First-principles data

At the r²SCAN level, Pd2B in Pnnm (-3.6% biaxial strain in the (100) plane) shows a longest distance from Pd to its first shell of neighbours of 2.136 Å and a strain normal to the (100) plane of 5.248 %.
According to GGA-PBEsol, NaHS in I4/m, No. 87 (under biaxial strain of +2.4% in the (001) plane, other dimensions fixed) has a lowest optical phonon at the zone centre (negative if imaginary) of 33.36 cm⁻¹, a mean electronic relative permittivity of 3.637, a long-wavelength refractive index (mean over directions) of 1.907 and a birefringence (extraordinary less ordinary index) of -0.113.